orthorhombic MoF₄ (space group No. 70)
functional: r2SCAN+rVV10
bulk elastic modulus: 99 GPa

orthorhombic TmNi₃RuB₄ (space group No. 31)
functional: DFT (PBE)
bulk elastic modulus: 219 GPa

trigonal TbPd₂AgIn₂ (space group No. 164)
functional: DFT (PBE)
bulk elastic modulus: 87 GPa

rhombohedral CdTi(BO₃)₂ (space group No. 148)
functional: r2SCAN meta-GGA
bulk elastic modulus: 155 GPa

triclinic NdMnB₂O₈ (space group No. 2)
functional: r2SCAN+rVV10
bulk elastic modulus: 40 GPa

trigonal Zn₂NiF₆ (space group No. 162)
functional: r2SCAN+rVV10
bulk elastic modulus: 120 GPa

cubic Pt₃Al (space group No. 221)
functional: DFT (PBE)
bulk elastic modulus: 225 GPa

CsBiO2 (space group Pbcm)
functional: r2SCAN+rVV10
bulk elastic modulus: 17 GPa

CeAl2 (space group Fd-3m)
functional: DFT (PBE)
bulk elastic modulus: 72 GPa
experimental value: bulk modulus 63 GPa (C15 Laves, powder, 298 K, methanol-ethanol medium, high-pressure XRD)

tetragonal LaWRu₄Ge₃ (space group No. 107)
functional: r2SCAN meta-GGA
bulk elastic modulus: 172 GPa

tetragonal ReAlGe (space group No. 129)
functional: r2SCAN meta-GGA
bulk elastic modulus: 206 GPa

orthorhombic W₂CoOs₄Ir (space group No. 38)
functional: r2SCAN meta-GGA
bulk elastic modulus: 379 GPa

trigonal CrNiP₈ (space group No. 163)
functional: DFT (PBE)
bulk elastic modulus: 125 GPa

AlB2-type HfB2 (space group P6/mmm)
functional: DFT (PBE)
bulk elastic modulus: 250 GPa
experimental value: bulk modulus 222 GPa

rhombohedral Li₃La₂N₃ (space group No. 166)
functional: r2SCAN meta-GGA
bulk elastic modulus: 109 GPa

hexagonal K₃P (space group No. 194)
functional: r2SCAN+rVV10
bulk elastic modulus: 17 GPa